Computed values

formula  system  theory  remark  decades of uptake selectivity, TiN(100) over SiO₂, at 150 °C  decades of uptake selectivity, TiN(100) over SiO₂, at 250 °C  decades of uptake selectivity, TiN(100) over SiO₂, at 350 °C
bare TiN(100) versus amorphous SiO2 with 4.1 OH per nm²  initial uptake of tetrakis(dimethylamido)molybdenum after the inhibitor butanethiol (100 Pa; a layer with a one-molecule gap in each cell wherever it stays), precursor at 10 Pa  transition-state theory on optB88-vdW//r2SCAN+rVV10 (no better than guessing on published processes)  r2SCAN+rVV10 missed its lab check on sticking probabilities; first steps on ideal surfaces, not a film's selectivity; one patch of a glass that a learned potential made; the slab has a lower form; this approach missed its lab check on selectivity; uptake on SiO2 may be too high; uptake on TiN(100) is rough  -47.9  -40.8  -36.0